First-principles data

## GdI2 (R3m)
r²SCAN+rVV10 results
conduction-band effective mass: 31.00 m0

## BaBi<sub>3</sub>Fe<sub>3</sub>TiO<sub>12</sub> (R3)
r²SCAN+U results
conduction-band effective mass: 13.00 m0